{"compound": "YPbRbCl6", "space_group": "P-31c", "method": "r2SCAN+rVV10", "hole mass (in the ab plane) [m_e]": 13, "hole mass (along c) [m_e]": 20}